{"compound": "CrIr₃", "space_group": "Pm3̄m", "system": "-1.5% biaxial strain in the (110) plane", "method": "LDA (VWN)", "density of states within about 0.2 eV of the Fermi energy [states/eV per atom]": 0.742, "mean magnitude of the group velocity on the Fermi surface [10⁵ m/s]": 5.432, "electron spin polarization in an energy window around E_F [%]": 37.98, "maximum atom-resolved spin moment [μ_B]": 1.422}